Task: estimate the rev-vdW-DF2 with spin-orbit coupling result for a bilayer of boron phosphide on MoSSe (Se-Mo-S from the bottom) in AbA Ca stacking (sites lettered from the bottom, anions in capitals, strained to a common lattice) (remark: not checked against measurements).
Answer: valence band maximum relative to the vacuum above (at K) -5.353 eV, share of the valence band maximum on layer 1 from the bottom 8 %, share of the valence band maximum on layer 2 from the bottom 92 %, conduction band minimum relative to the vacuum above (at K) -4.383 eV, share of the conduction band minimum on layer 1 from the bottom 12 % and share of the conduction band minimum on layer 2 from the bottom 88 %